DFT results

C12H8AuN5O3 (space group C2) | r2SCAN+rVV10 | hole conductivity effective mass (directional harmonic mean): 4.422 m_0
La$_2$STeH$_2$ (space group No. 164), +3% uniaxial strain along [1-100] | DFT-r2SCAN | hole conductivity effective mass (directional harmonic mean): 0.761 m_0 | strain energy per atom: 6.580 meV atom⁻¹ | tension-positive uniaxial stress: 3.395 GPa
cesium indium antimonide Cs$_2$InSb (space group No. 11), +1% uniaxial strain along [010], other dimensions held | revTPSS | hole conductivity effective mass (directional harmonic mean): 1.295 m_0
CS$_2$ (carbon disulphide) (space group No. 64) | r2SCAN+D3(BJ) (remark: doubtful) | hole conductivity effective mass (directional harmonic mean): 1.219 m_0
SrSnSe2 (space group Pmc21) | DFT-r2SCAN | hole conductivity effective mass (directional harmonic mean): 0.140 m_0 | G$_H$: 17.66 GPa | modulus of elasticity (Hill average): 45.32 GPa | energy difference ΔE with respect to the Cm phase: 2.78 meV atom⁻¹ | ν$_H$: 0.283
Ga$_2$SiGeO$_6$ (space group No. 157), at 9 GPa | mBEEF | hole conductivity effective mass (directional harmonic mean): 0.974 m_0
C8H18N2Te4 (space group C2/m) | DFT (LDA) | hole conductivity effective mass (directional harmonic mean): 1.076 m_0
C$_{18}$H$_{14}$N$_2$O$_2$Se$_2$ (space group No. 14) | HLE17 | hole conductivity effective mass (directional harmonic mean): 6.120 m_0
rubidium sodium manganese oxide RbNa$_2$MnO$_4$ (space group No. 82) | rMS-RPBEl (remark: doubtful) | hole conductivity effective mass (directional harmonic mean): 4.635 m_0
In5AlP6 (space group Pm), +0.75% biaxial strain in the (010) plane | GLLB-SC | hole conductivity effective mass (directional harmonic mean): 0.235 m_0
fcc argon (space group No. 225), at 8 GPa | rMGGAC | hole conductivity effective mass (directional harmonic mean): 1.465 m_0
C$_{20}$H$_{16}$Cl$_4$Cu$_4$P$_4$ (space group No. 2) | r2SCAN+D3(BJ) (remark: doubtful) | hole conductivity effective mass (directional harmonic mean): 5.833 m_0